formula	symmetry	case	theory	result
Ti2CSi	Pmc21	-	DFT-PBEsol	formation energy -0.6 eV/atom
ordered Zr0.25Ti0.75O2	C222	neutral v_O (site 2 of 3), 36-atom host supercell	DFT (r2SCAN)	largest spin moment on one atom 0.223 μB